First-principles data

DFT (LDA) run on MoSiC2 (P3m1), uniaxially strained by +1.5% along [0001] finished: N(E) within ~0.2 eV of EF = 0.292 states/eV per atom, Fermi velocity averaged over the Fermi surface = 3.747 10⁵ m/s, strain energy Es = 2.908 meV atom⁻¹, uniaxial stress (tension positive) = 5.978 GPa